Simulation summary

| Formula | Symmetry | System | Functional | Remark | Substitution energy [eV] |
|---|---|---|---|---|---|
| Cu5LaBa2S6 | C2/m, monoclinic | N-for-S substitution (3-fold site), site fraction 1/12 | HSE | doubtful: it includes the strain energy of another functional's geometry | 3.77 |
| lithium bromide | P42/mnm, tetragonal | Te-for-Br substitution, site fraction 1/16 | r²SCAN | - | 3.21 |
| Pt2YGe | Pnma, orthorhombic | Al-for-Ge substitution, site fraction 1/8 | GGA-PBEsol | - | -0.50 |
| Si7C3Ge4 | P1 | Bi substituting for Si (site 6 of 7), 1 in 14 | DFT-LDA | doubtful: it includes the strain energy of another functional's geometry | 1.78 |